| formula | functional | nearest surface Ir distance from adsorbate O [Å] | length of the O–H bond in the adsorbed state [Å] |
|---|---|---|---|
| H₂O on Ir(211) | rev-vdW-DF2 | 2.25 | 0.98 |